DFT results

When ZnO (space group P63mc) doped with 2.6×10²¹ cm⁻³ B (6.25% of the Zn sublattice) (periodic array of neutral dopants, at the undoped r2SCAN lattice, no spin-orbit coupling) is calculated with HSE06 on r²SCAN geometries (remark: not checked against measurements), the number of free electrons per dopant is 1 and the computed band gap of the undoped host is 2.514 eV.

When a B atom (bonded to O and 3 Ir of the surface) of reacted BH3 (split into B (on Ir and O), 2 × H (on Ir) and OH (with O from the slab, with no bond to the surface)) on Ir(111)-(2×2) with 0.25 ML of O in fcc sites (coverage 0.98 per nm²) is calculated with RPBE ΔSCF on r²SCAN+rVV10 geometries (remark: not checked against measurements; other products may be lower), the core-level B 1s binding-energy shift (relative to B bonded to 3 H in gaseous BH3, after adding the adsorbate-free surface's work function) is -2.68 eV.

When zeta-CoZn13 (r2SCAN structure, axes c < b < a) is calculated with HSE06 + Boltzmann transport with a constant mean free path (remark: not checked against measurements), the transverse orbital magnetoresistance Δρ/ρ (averaged over three axes, with field times mean free path at 100 T nm) is 2.6 %, the transverse orbital magnetoresistance Δρ/ρ (averaged over three axes, with field times mean free path at 1000 T nm) is 50 %, the longitudinal orbital magnetoresistance Δρ/ρ (averaged over three axes, with field times mean free path at 100 T nm) is 1.2 % and the longitudinal orbital magnetoresistance Δρ/ρ (averaged over three axes, with field times mean free path at 1000 T nm) is 21 %.

We ran optB88-vdW//r²SCAN+rVV10 on the reaction Ru(acac)2(CO)2 → C12H13O6Ru* + H* (by C-H scission; Ru(acac)2(CO)2 = bis(acetylacetonato)dicarbonylruthenium) on bare W(110) (1.48 nm² cell) (remark: r2SCAN+rVV10 missed its lab check on barriers; a lower path may exist; crowded by its periodic images; the adsorbed molecule has a nearly broken bond) and found that its activation barrier (from the adsorbed state) is 1.35 eV.